First-principles data

HSE06@PBE run on (110) hafnium silicate surface (F-43m), slab thickness = 11.7 Å finished: electron affinity = 4.25 eV
PBEsol run on Hf2ZrCN2 (P3m1), molybdenum at the hafnium position (Mo_Hf) (next to 3 C and 3 N), substituted fraction x = 1/8 finished: density of states within about 0.4 eV of the Fermi level = 0.277 states/eV per atom
LDA run on ScSbSe2Te (R3m), nanosheet, number of layers: 1 (remark: doubtful) finished: ionization potential = 4.74 eV
PBEsol run on NiCu2, (010)-oriented slab, ~11 Å thick finished: lattice constant a = 2.490 Å, lattice constant b = 7.477 Å, mean distance to the nearest neighbour = 2.458 Å, height between the outermost atoms = 8.759 Å